- HfZr$_2$TiO$_8$ (I$\bar{4}$2m, No. 121): optB88-vdW computed band gap E$_g$ 3.43 eV
- Li$_4$Ag$_2$ZnGe (R3m, No. 160), +1.5% uniaxial deformation along [0001], cell otherwise fixed: PBE computed band gap E$_g$ 0.00 eV